Calculated properties

| compound | system | theory | remark | result |
|---|---|---|---|---|
| rearranged configuration of the OH-covered amorphous InGaZnO$_4$ surface after exchange of 1.7 OH groups per nm² for F | cell area 1.16 nm² | r2SCAN+rVV10 | from a provisional projection; one patch of a glass that a learned potential made | mean F-Ga ICOHP for added fluorine bonded to 1 Ga -6.81 eV; mean ICOBI per F–Ga bond, added F with 1 Ga neighbors 0.64 |
| rearranged form of fluorinated β-Ga2O3(010), with terminal F and bridging F, after replacing 0.7 O per nm² by 2 F each | cell area 1.37 nm² | r2SCAN+rVV10 | from a provisional projection | mean F-Ga ICOHP for added fluorine bonded to 2 Ga -4.37 eV; mean ICOBI per F–Ga bond, added F with 2 Ga neighbors 0.38 |